DFT results

When adsorbed TiH(NH)F on N/Ti-terminated TiN(100) is calculated with rev-vdW-DF2, the net Bader charge on the adsorbate is -0.49 e, the work function change on adsorption (one adsorbate per 1.07 nm²) is 0.31 eV and the highest harmonic wavenumber of the adsorbate is 3439 cm-1. We ran r²SCAN on a complex of a C-on-Si substitution and a Mg-on-Si substitution in beta-trisilicon tetranitride (charge 0, C1 symmetry, local vibrational mode: the 2nd highest of 4 found about its light atoms) (remark: further local modes may be missing) and found that its isotope shift of the harmonic wavenumber (¹³C in place of ¹²C at the defect's C) is -22.2 cm-1 and its isotope shift of the harmonic wavenumber (¹⁵N in place of ¹⁴N at an N 1.40 Å from the defect's C) is -5.7 cm-1. When a Co-on-Al substitution in B3 aluminium arsenide (charge -1, 3 unpaired electrons, no free-carrier scattering) is calculated with r²SCAN + T-matrix and Boltzmann transport (remark: this method missed its lab check on dopants that give free carriers; the defect's scattering is probably a little low; leaves out scattering by the defect's spin or reorientation), the lattice thermal conductivity at 300 K (1e17 defects/cm³) is 100 W/(m K), the lattice thermal conductivity at 300 K (1e18 defects/cm³) is 99.6 W/(m K), the lattice thermal conductivity at 300 K (1e19 defects/cm³) is 92.3 W/(m K), the lattice thermal conductivity at 300 K (1e20 defects/cm³) is 60.6 W/(m K) and the lattice thermal conductivity at 300 K (1e21 defects/cm³) is 25.0 W/(m K). We ran r²SCAN on wurtzite AlN with Zn on 8.33% of the cation sites and V on 4.17% of the cation sites (stress-free, one quasi-random Al42Zn4V2N48 cell) (remark: not checked against measurements) and found that its lattice constant a is 3.123 Å and its lattice constant c is 5.005 Å.